First-principles data

bare (0001) face of ruthenium, reaction C3H8ClSi* → CH2* + C2H6ClSi* at a full inhibitor layer of chlorotrimethylsilane (bound by SiMe3Cl → SiC3H8Cl* + ½ H2; 2.5 per nm²), 1.57 nm² cell
functional: r²SCAN+rVV10
remark: this method missed its lab check on layers' densities and losses; some of the layer's molecules broke further as it was packed; the products may lie far above their lowest places
reaction energy (to the adsorbed products): -0.30 eV

OH-terminated hexagonal La2O3(0001) at a coverage of 10.0 OH nm⁻², reaction [C4H9S]* + MoO2Cl2 → Cl* + [C4H9S]MoO2Cl at a full inhibitor layer of butanethiol (bound by BuSH + OH* → C4H9S* + H2O; 5.8 per nm²), 1.20 nm² cell
functional: r²SCAN+rVV10
remark: not checked against measurements; other bonds change too; the slab has a lower form; the surface has many forms, and lower ones may exist
reaction energy (from the separated reactants to the separated products): -0.24 eV

bare (111) face of copper, reaction 2 C3H4F3S* → (C3H4F3S)2 at a full inhibitor layer of CF3C2H4SH (bound by CF3C2H4SH → C3H4SF3* + ½ H2; 6.1 per nm²), 1.48 nm² cell
functional: RPBE//r²SCAN+rVV10
remark: r2SCAN+rVV10 missed its lab check on layers' densities and losses
reaction energy (to the separated products): -2.40 eV

amorphous MoO3 with 4.1 OH per nm² (a model of molybdenum's native oxide), carrying the product of O-H* + Ru(EtCp)(dmpd) → O-Ru(EtCp)* + Hdmpd, reaction Ru(EtCp)* + H2 → RuH* + EtCpH, 1.46 nm² cell
functional: HSE06-D3(BJ)//r²SCAN+rVV10
remark: not checked against measurements; one patch of a glass that a learned potential made; the precursor's own reaction is doubtful
reaction energy (from the separated reactants to the separated products): 2.73 eV

hydroxylated monoclinic ZrO2(-111), with 4.5 bridging OH per nm², reaction MoCl5 → MoCl4* + Cl* at a full inhibitor layer of ethanol (bound by EtOH + OH* → C2H5O* + H2O; 4.5 per nm²), less one molecule per cell,, 1.33 nm² cell
functional: r²SCAN+rVV10
remark: not checked against measurements; in the adsorbed product the ligand only bridges to the surface; other bonds change too
reaction energy (from the separated reactants to the adsorbed products): -2.75 eV

bare (110) face of tungsten, reaction WOCl4 → WOCl3* + Cl* at a full inhibitor layer of butanethiol (bound by BuSH → C4H9S* + ½ H2; 6.1 per nm²), less one molecule per cell,, 1.48 nm² cell
functional: r²SCAN+rVV10
remark: not checked against measurements; the inhibitors move aside, over an unknown barrier; the reference layer relaxed to a lower form
reaction energy (from the separated reactants to the adsorbed products): -2.48 eV

dried a-SiO2 with strained, exposed Si sites and 1.4 free OH/nm², reaction O-H* + RuCp2 → O-Ru(C5H5)* + CpH (RuCp2 = bis(cyclopentadienyl)ruthenium), 1.45 nm² cell
functional: HSE06-D3(BJ)//r²SCAN+rVV10
remark: not checked against measurements; one patch of a glass that a learned potential made; the slab has a lower form
reaction energy (from the separated reactants to the adsorbed products): 0.56 eV
reaction energy (from the separated reactants to the separated products): 2.05 eV
desorption energy of the gaseous product: 1.49 eV

amorphous HfO2 with 6.7 OH per nm², reaction [C4H9S]* + LaCp3 → C5H5* + [C4H9S]La(C5H5)2 (LaCp3 = tris(cyclopentadienyl)lanthanum) at a full inhibitor layer of butanethiol (bound by BuSH + OH* → C4H9S* + H2O; 3.3 per nm²), less one molecule per cell,, 1.19 nm² cell
functional: ωB97M-V//r²SCAN+rVV10
remark: not checked against measurements; one patch of a glass that a learned potential made
reaction energy (from the separated reactants to the separated products): 2.20 eV

TiN(111), with a full layer of O in the places of the next N, and H on one O in three, carrying the product of O-H* + Ru(tmm)(CO)3 → O-Ru(CO)3(tmm·H)*, reaction Ru(CO)3(tmm·H)* + H2 → RuH(CO)3* + tmm·H2, 0.93 nm² cell
functional: RPBE//r²SCAN+rVV10
remark: not checked against measurements; other bonds change too; the precursor's own reaction is doubtful; the reference surface relaxed to a lower form
reaction energy (from the separated reactants to the adsorbed products): -1.10 eV
desorption energy of the gaseous product: 0.53 eV

Si(100)-(2×1), with one H on each dimer atom, carrying the product of Ru(chd)(CO)3 → Ru(chd)(CO)2* + CO, reaction RuH(chd)(CO)2* + H2 → RuH2(CO)2(chd·H)*, 1.18 nm² cell
functional: ωB97M-V//r²SCAN+rVV10
remark: not checked against measurements; other bonds change too
reaction energy (from the separated reactants to the adsorbed products): 0.40 eV

bare Mo(110), reaction Mo(CO)6 → Mo(CO)5* + CO* at a full inhibitor layer of diethyl sulfide (bound by Et2S → C2H5S* + C2H5*; 2.6 per nm²), 1.54 nm² cell
functional: rev-vdW-DF2//r²SCAN+rVV10
remark: not checked against measurements; other bonds change too; the inhibitors move aside, over an unknown barrier
reaction energy (from the separated reactants to the adsorbed products): -1.91 eV

OH-terminated a-WO3 (4.1 OH/nm²) as a model for tungsten native oxide, reaction O-H* + Ru(EtCp)(dmpd) → O-Ru(EtCp)* + Hdmpd (Ru(EtCp)(dmpd) = (2,4-dimethylpentadienyl)(ethylcyclopentadienyl)ruthenium), 1.46 nm² cell
functional: HSE06-D3(BJ)//r²SCAN+rVV10
remark: not checked against measurements; one patch of a glass that a learned potential made
reaction energy (from the separated reactants to the adsorbed products): -1.25 eV
reaction energy (from the separated reactants to the separated products): 0.03 eV
desorption energy of the gaseous product: 1.28 eV

bare (0001) face of cobalt, reaction RuCpEt(CO)2 → Ru(C5H5)(CO)2* + Et* (RuCpEt(CO)2 = dicarbonyl(cyclopentadienyl)(ethyl)ruthenium), 0.84 nm² cell
functional: RPBE//r²SCAN+rVV10
remark: not checked against measurements; a structure isn't fully relaxed
reaction energy (from the separated reactants to the adsorbed products, with the surface annealed): -0.31 eV

amorphous Al2O3 film surface with an areal OH density of 7.2/nm², reaction O-H* + MoO2(acac)2 → O-MoO2(acac)* + Hacac (MoO2(acac)2 = bis(acetylacetonato)dioxomolybdenum) at a full inhibitor layer of aniline (bound by aniline + OH* → C6H6N* + H2O; 4.5 per nm²), less one molecule per cell,, 1.11 nm² cell
functional: HSE06-D3(BJ)//r²SCAN+rVV10
remark: not checked against measurements; one patch of a glass that a learned potential made; the slab has a lower form
reaction energy (from the separated reactants to the adsorbed products): -0.48 eV
reaction energy (from the separated reactants to the separated products): 0.05 eV

bare NiAl(110) slab, reaction Ru(tmm)(CO)3 → Ru(CO)3* + tmm* (Ru(tmm)(CO)3 = tricarbonyl(trimethylenemethane)ruthenium), 0.92 nm² cell
functional: RPBE//r²SCAN+rVV10
remark: not checked against measurements
reaction energy (from the separated reactants to the adsorbed products, with the surface annealed): 0.07 eV

amorphous Si3N4 with 4.3 NH2 and 4.3 NH per nm², reaction [C6H5O]* + Hf(NMe2)4 → NMe2* + [C6H5O]Hf(NMe2)3 (Hf(NMe2)4 = tetrakis(dimethylamido)hafnium) at a full inhibitor layer of phenol (bound by phenol → C6H5O* + H*; 1.7 per nm²), less one molecule per cell,, 1.16 nm² cell
functional: optB88-vdW//r²SCAN+rVV10
remark: not checked against measurements; its edge-sharing tetrahedra may be unusually reactive; one patch of a glass that a learned potential made; the slab has a lower form
reaction energy (from the separated reactants to the adsorbed products): -1.51 eV
reaction energy (from the separated reactants to the separated products): -0.13 eV